Simulation summary

[r2SCAN] CrPdAu6 [C2/m]: mean distance from the Cr site to its 12 nearest neighbours = 2.880 Å